formula, symmetry, case, theory, electronic DOS in a window of about ±0.2 eV centered on the Fermi energy [states/eV per atom], average Fermi velocity [10⁵ m/s]
Li3Ga, Fm-3m, at 3 GPa, r2SCAN+D3(BJ), 0.347, 8.986